crystal & system & functional & remark & result \\
\hline
breaking of the Ge-Si bond in a cluster model of SiGe, GeH₂(SiH₃)-SiH₃, on reaction with F⁻ in the aqueous phase & 3 more waters included explicitly, 1 mol dm⁻³ etchant, proceeds directly with no adduct & ωB97M-V/C-PCM//B3LYP-D4 & this method missed its lab check; the change with temperature is unreliable; ωB97M-V's barriers for Ge and SiGe are far above those from measured etch rates & log10 of the Eyring rate per bond in s⁻¹ (80 °C, 1 mol/L of etchant) -12.9 \\
reaction Si(OSiH₃)₃-OH + HF + HCl (aq, Si-O cleavage, SiO₂ cluster model) & reactants plus 3 explicit H2O, preformed etchant complex conc. 1 M, associative mechanism & LC-ωPBE-D3(BJ)/SMD//B3LYP-D4 & this method missed its lab check; the change with temperature is unreliable & log10 of the Eyring rate per bond in s⁻¹ (80 °C, 1 mol/L of preassociated etchant) 0.8 \\
Si–Cl bond scission in SiCl₃-Cl by F⁻(aq) & 3 additional explicit water molecules, 1 M etchant, associative mechanism & DLPNO-CCSD(T)/CBS//B3LYP-D4 plus ωB97M-V/SMD solvation & this method missed its lab check; the change with temperature is unreliable; rough, as its top isn't a saddle & log10 of the Eyring rate per bond in s⁻¹ (80 °C, 1 mol/L of etchant) 4.9 \\
oxidative attack of peracetic acid on the Si–Ge bond of SiH₂F–GeH₃ (a cluster mimicking SiGe) in aqueous medium & 3 additional explicit water molecules, 1 M etchant, stepwise oxidation & ωB97M-V/C-PCM//B3LYP-D4 & this method missed its lab check; the change with temperature is unreliable; ωB97M-V's barriers for Ge and SiGe are far above those from measured etch rates & log10 of the Eyring rate per bond in s⁻¹ (80 °C, 1 mol/L of etchant) -0.9 \\
splitting of the germanium model compound Ge(GeH₃)(OH)₂-GeH₃ at the Ge-Ge bond by the HF₂⁻ anion in water & 3 additional explicit water molecules, 1 M etchant, associative mechanism & ωB97M-V/C-PCM//B3LYP-D4 & this method missed its lab check; the change with temperature is unreliable; a lower path may exist; ωB97M-V's barriers for Ge and SiGe are far above those from measured etch rates & log10 of the Eyring rate per bond in s⁻¹ (80 °C, 1 mol/L of etchant) -7.6 \\
the aqueous cleavage of the Si-Si bond of Si(OH)3-SiH3 (a cluster model of silicon) by H2F3⁻ & 3 further explicit waters, etchant at 1 mol/L, associative path & r2SCAN-D4/SMD//B3LYP-D4 & this method missed its lab check; the change with temperature is unreliable & log10 of the Eyring rate per bond in s⁻¹ (80 °C, 1 mol/L of etchant) 4.3 \\
hydrolysis of the Si-Si bond in Si(OH)F₂-SiH₃ (a cluster model of silicon) in aqueous solution & +3 explicit H2O, pure H2O, associative & r2SCAN-D4/SMD//B3LYP-D4 & this method missed its lab check; the change with temperature is unreliable & log10 of the Eyring rate per bond in s⁻¹ (80 °C, in pure water) -1.0; log10 of the Eyring rate per bond in s⁻¹ (160 °C, in pure water) 0.0 \\
Si–N bond cleavage by F⁻ in the silicon nitride cluster model SiF₃-NHSiH₃ in aqueous solution & no further explicit waters, etchant at 1 mol/L, associative path & PBE0-D3(BJ)/SMD//B3LYP-D4 & this method missed its lab check; the change with temperature is unreliable; rough, as its top isn't a saddle; with so few waters the separated reactants lie too high, so the etchant seems too reactive; ωB97M-V's Si-N barriers are far below those from measured etch rates & log10 of the Eyring rate per bond in s⁻¹ (80 °C, 1 mol/L of etchant) -19.4 \\